Simulation summary

Formula	Case	Functional	Remark	Defect level (+2/+1) above E_V of a-HfO2 [eV]	Defect level (+1/0) above E_V of a-HfO2 [eV]
O-deficient site (V_O) with 2 H added, close to the a-HfO2/a-SiO2 interface	0.8 Å into the amorphous SiO2 from interface 1	r2SCAN	one site in one model; a metastable level in HSE06; the same calculation in HSE06 missed its lab check	3.85	0.60